First-principles data

Formula; Space group; Case; Method; Result
SiGeO4; P-421m; (100) surface, 8.7 Å film; PBE; electron affinity 5.58 eV
In2MnO4; No. 141; N substituting for O, 1 in 16; HSE06; "calculated widest gap near the Fermi level 1.409 eV; calculated gap between filled and empty levels 1.409 eV; net spin moment of the cell 1 μB; largest spin moment on one atom 4.136 μB"